LuOs₂Si₂ [I4/mmm, No. 139] was studied in r2SCAN meta-GGA, where its ΔHf equals -0.7 eV atom⁻¹.
Within r2SCAN meta-GGA, Sc2MgTi4Ir5 [Immm] (no spin) is found to have a ΔHf of -0.8 eV atom⁻¹.